[r²SCAN] non-crystalline InGaZnO4 formed by cooling at 270 kelvin per picosecond, Ga atom (bonded to 4 O; 3.11 Å from the defect) at an O vacancy holding one H (charge -1; as H on metal; the missing O was bonded to 2 In, 1 Ga and 1 Zn; nearest metals Zn at 1.8 Å, In at 1.8 Å, Ga at 1.9 Å, In at 2.7 Å and Ga at 3.3 Å) (remark: not checked against measurements; a learned potential made the glass; it may ionize in a larger cell; metals trap two of the electrons, and in HSE06 such forms are almost never as stable as charge +1; includes a lasting rearrangement of the glass; without the cell's charged background, about 0.2 eV higher per unit of positive charge; with the core hole its sign may differ): initial-state Ga 1s binding-energy shift (relative to its element's mean in the defect-free film) = 0.10 eV, initial-state Ga 1s binding-energy shift (relative to the same atom without the defect) = 0.08 eV